DFT results

Ta3GaCd2Tl2O14 (C2/m) was studied in r²SCAN+rVV10, where its atomic volume equals 12.3 Å³ per atom.
Within r2SCAN, the Ti3O(11-21) surface (P6/mmm) is found to have a work function φ of 3.83 eV.
Within r²SCAN+rVV10, TaZnSr2O5F (Pc) is found to have an atomic volume of 12.9 Å³ per atom.
Within r2SCAN, the Ti26La4N39(001) surface (P-1) is found to have a work function φ of 2.88 eV.